crystal, space group, system, functional, remark, result
hexagonal NbN (niobium(III) nitride), "P-6m2, hexagonal", "Ti diffusion via vacancies, substitutional on the Nb site, paired with a Nb vacancy, chemical potentials limited by the elemental phases or spontaneous vacancy formation, competing compounds neglected", optB86b-vdW on r2SCAN geometries, the same calculation in r2SCAN missed its lab check; diffusion in real samples may be far faster, Nb-rich activation energy for diffusion via equilibrium vacancies 6.53 eV; N-rich activation energy for diffusion via equilibrium vacancies 3.86 eV
hexagonal Ru (elemental ruthenium), "P6_3/mmc, hexagonal", "vanadium atoms randomly occupying ruthenium lattice sites, c = 3.1/100 per lattice site", GGA-PBEsol, -, density 12.5 g/cm3; ΔV/V_0 vs. the defect-free crystal with equal site count (uncertainty ≥ 0.5 percentage points) -0.1 %
"Ge(100)-(2×1), with one H on each dimer atom", -, "band of the Ge-Si stretch of Si bonded to three C and Ge (one mode per cell) at the reacting site after the step Ge-H* + SiMe3(NMe2) → Ge-SiMe3* + HNMe2, 1.3 nm² cell", rev-vdW-DF2, not checked against measurements; the product may have lower forms, "infrared intensity I_⊥ (per cell, field perpendicular to the surface plane) 2.9 km/mol"
cubic gallium monoarsenide, -, "complex formed by Sn at the Ga position and an As vacancy defect, M_tot = 0 μ_B at q = 0, M_tot = 1 μ_B at q = -1", HISS + one-dimensional multiphonon theory with HSE06 coupling, "the same atoms are lower as another defect; such values missed their lab check badly, and real capture can be far faster", direct MPE electron capture cross section at 300 K (initial charge 0) 1.5e-15 cm²
C diffusion along the Σ3 (111)[1-10] symmetric tilt grain boundary in bcc Mo, -, -, r²SCAN, this method missed its lab check, C interstitial migration barrier along [1-10] 1.93 eV; C interstitial migration barrier along [11-2] 1.97 eV
SnF4 (bulk), I4/mmm, etch reaction SnF4(s) + C2H6(g) → SnF3(C2H5)(g) + HF(g), HSE06-D3(BJ)//r2SCAN+rVV10, only r2SCAN+rVV10 has a lab check's verdict, energy change of the overall reaction per etched atom 1.90 eV
4H-SiC, P63mc, "F on C's site next to vanadium (V, which isn't a vacancy) on Si's site, 4H polytype, charge 0, spin 1, on the hexagonal site of Si and the quasi-cubic site of C, about Cs symmetry, nucleus: Si with 4 C at 1.86 to 1.89 Å, 3.05 Å from the atom with the most spin, mean of 2 alike", DD-PBE0 on HSE06 geometries, -, net spin within the atom's Voronoi cell 0.006 electrons
amorphous Ga-Zn oxide (Ga:Zn = 2:1), -, "Ga atom (with a share of the trapped electrons; neighbours O at 1.86, 1.87 and 1.92 Å; nearest metal Ga at 2.43 Å; 1.75 Å from the defect) at an O vacancy (charge 0; the missing O was bonded to 2 Ga and 1 Zn; nearest metals Ga at 1.4 Å, Ga at 1.7 Å, Zn at 2.3 Å, Ga at 3.1 Å and Ga at 3.1 Å)", LAK on r2SCAN geometries, such values missed their lab check; a learned potential made the glass, ⁷¹Ga quadrupolar coupling constant C_Q 12.2 MHz; quadrupolar asymmetry 0.80
"initially bare Si(100), with buckled dimers (p(2×2)), after adding 13.5 F per nm²", -, "one impact of a neutral 15 eV Ar atom, incident along the normal, on a line that passes 0.72 Å from F 1.0 Å above the top and 1.81 Å from Si 0.2 Å below the top, slab at 0 K, depths below the host's highest atom, negative above it", r2SCAN molecular dynamics, "one trajectory, not a mean", E_kin of the slab at 1.3 fs 0.00 eV; E_kin of the slab at 8.9 fs 0.00 eV; E_kin of the slab at 16.7 fs 0.06 eV; E_kin of the slab at 25.5 fs 2.24 eV; E_kin of the slab at 39.7 fs 7.57 eV; E_kin of the slab at 55.8 fs 5.93 eV
"silanol-terminated SiO2 (α-cristobalite, (101) face) with 4.9 single ≡Si–OH sites per nm²", -, "adsorbed product of the step O-GaCl2* + Sb(SiMe3)3 → O-GaCl(Sb(SiMe3)2)* + SiMe3Cl (earlier: GaCl3 monomer binds at O-H and loses Cl as HCl), adsorbate coverage of 0.61 per nm²", r2SCAN on r2SCAN+rVV10 geometries, the product may have lower forms, E_vac(with adsorbate) − E_vac(without adsorbate) -0.47 eV
cubic Cr3Si (trichromium silicide), "Pm-3n, cubic", "randomly located chromium vacancy defects (V_Cr), 8% of Cr sites or 6.2 defects per 100 total sites, initial magnetic moments parallel", GGA-PBEsol, from only one cell, d_min(Si–Si) 3.66 Å; shortest Si–Cr distance 2.39 Å; d_min(Cr–Cr) 2.16 Å
the gas-phase protolysis SiHI2NH2 + NH3 → SiI2(NH2)2 + H2, -, -, PBE0-D3(BJ)//ωB97X-D3(BJ), -, Δ_rH(298 K) -60.7 kJ/mol
amorphous indium gallium zinc oxide with an atomic ratio of In:Ga:Zn = 3:1:2, -, "In atom (neighbours O at 2.11, 2.12, 2.14 and 2.19 Å; H at 1.82 Å; nearest metal Zn at 2.95 Å; 1.82 Å from the defect) at interstitial H (charge -1; as H on metal; nearest metals In at 1.8 Å, Zn at 2.0 Å, Ga at 2.7 Å, In at 2.8 Å and Zn at 2.9 Å)", LAK ΔSCF on r2SCAN geometries, "not checked against measurements; a learned potential made the glass; usually not the lowest form at this charge; includes a lasting rearrangement of the glass; without the cell's charged background, about 0.2 eV higher per unit of positive charge", In 3d binding energy relative to the average for indium in the defect-free film -0.15 eV
"HF-mediated aqueous Si-O bond scission in Si(CH2CH2CF3)(CH3)2-OSiH3, modelling a silylated oxide or a low-k film", -, "microsolvated by 3 extra waters, 1 mol/L etchant, associative route", B3LYP-D4/C-PCM, this method missed its lab check, increase in Gibbs energy at 25 °C across the pair of points setting the barrier in ωB97M-V 118.5 kJ/mol
amorphous In-Ga-Zn oxide (In:Ga:Zn = 1:3:6), -, "H atom (neighbours In at 1.78 Å (which has 4 O); nearest O at 2.46 and 2.57 Å) at an O vacancy holding one H (charge -1; as H on metal; the missing O was bonded to 1 In, 1 Ga and 2 Zn; nearest metals Zn at 1.5 Å, Ga at 1.7 Å, Zn at 2.0 Å, In at 2.6 Å and Ga at 3.5 Å)", r²SCAN, "such values missed their lab check, which had only other elements; a learned potential made the glass; metals trap two of the electrons, and in HSE06 such forms are almost never as stable as charge +1", ²H quadrupole coupling constant C_Q 0.053 MHz; quadrupolar asymmetry 0.20
amorphous indium gallium zinc oxide with an atomic ratio of In:Ga:Zn = 5:1:6, -, "O atom (bonded to 3 In and 1 Zn; 3.67 Å from the defect) at interstitial H (charge -1; as a hydroxyl; nearest metals Zn at 2.6 Å, In at 2.7 Å, Ga at 2.8 Å, Zn at 2.8 Å and In at 2.8 Å)", r²SCAN, "not checked against measurements; a learned potential made the glass; it may ionize in a larger cell; metals trap two of the electrons, and in HSE06 such forms are almost never as stable as charge +1; without the cell's charged background, about 0.2 eV higher per unit of positive charge; with the core hole its sign may differ", "ΔE_B(O 1s, initial state) with respect to the pristine-film O average -0.11 eV; initial-state chemical shift of the O 1s XPS binding energy from the same atom's defect-free value -0.13 eV"
ZrCpCl3 adsorbed on Al-terminated D023-ZrAl3(110), -, -, r2SCAN+rVV10//rev-vdW-DF2, the same calculation in rev-vdW-DF2 missed its lab check, "adsorption energy E_ads (negative = bound) -1.73 eV; energy of formation from Zr(s), CH4(g), HCl(g) and H2(g) -0.97 eV"
monoclinic zirconium(IV) oxide, -, "Mo at the Zr position, charge +1, spin 1/2, about C1 symmetry, nucleus: Zr with 7 O at 2.05 to 2.27 Å, 3.43 Å from the atom with the most spin", DD-PBE0 on HSE06 geometries, hardly checked against measurements for such a metal; the isotropic part lacks core polarization, "b(⁹¹Zr) (axial hf coupling, A∥ = a + 2b) -1.35 MHz"
bare Nb(110) surface, -, "ordered monolayer of the carboxylic acid C7H6O2 (R-COOH → RCOO* + ½ H2, R = phenyl), coverage 4.34 molecules nm⁻², 2 per surface cell", r2SCAN+rVV10 on rev-vdW-DF2 geometries, "not checked against measurements; a carboxylate has bent over, and binds through its carbon too", grafting energy per molecule from the vapour onto the ungrafted surface (favourable when negative) -3.74 eV
2H-WS2, P63/mmc, "C on S's site, 2H polytype, at the measured lattice, charge -2, C3v symmetry, local vibrational mode: the 3rd highest of 3, mostly of atoms other than the defect's C, in a phonon gap", GGA-PBEsol, "its lab check passed, but had no case like this", harmonic wavenumber ν̃ 190 cm^-1
HCO(ads) on Ir(211) at a preadsorbed hfac coverage of 1.6 nm⁻², -, "1.82 nm² cell, hfac: hexafluoroacetylacetonate", optB88-vdW//rev-vdW-DF2, the same calculation in rev-vdW-DF2 missed its lab check on clean surfaces; the clean surface's cell may differ in width, adsorption energy difference from the bare surface (positive if weaker) -0.04 eV
hydroxyl-terminated α-Al2O3(0001) at a bridging OH coverage of 15.3 nm⁻², -, "Ni atom (in C3NiO3; bonded to 3 C, and to O of the surface) of the adsorbed product of the step Ni(CO)4 → Ni(CO)3* + CO, adsorbate coverage of 0.73 per nm²", HSE06 ΔSCF on r2SCAN+rVV10 geometries, "its lab check passed, but had no case like this; its calibration, in a metal, may not carry over; the product may have lower forms; less sure for a transition metal in a compound", "Ni 2p3/2 binding energy (referenced to the vacuum level of the adsorbate-free surface, calibrated to one measured line) 859.31 eV"
perovskite SrTiO3 with 4 Sr replaced by Ba and 4 Ti by Hf in a supercell of 8 formula units, -, "a single unstressed quasirandom cell of Cc symmetry, pseudocubic lattice parameters a ≤ b ≤ c", PBEsol on r2SCAN+rVV10 geometries, not checked against measurements, average Born effective charge of Ti along the a axis 6.02 e; site-averaged b-axis Born effective charge of titanium 5.86 e; mean titanium Born dynamical charge along c 5.86 e; average Born effective charge of Hf along the a axis 6.15 e; site-averaged b-axis Born effective charge of hafnium 6.16 e; mean hafnium Born dynamical charge along c 6.16 e
reaction Ru(acac)2(CO)2(g) + 6 AlH3(N(CH3)3)(g) → RuAl6(s) + 6 N(CH3)3(g) + 2 CH3CHCH2(g) + 6 CO(g) + 10 H2(g), -, acac: acetylacetonate, ωB97M(2) with measured sublimation enthalpies and rev-vdW-DF2's formation energy of the solid, the same calculation in ωB97M-V missed its lab check, Δ_rH(298 K) 4.11 eV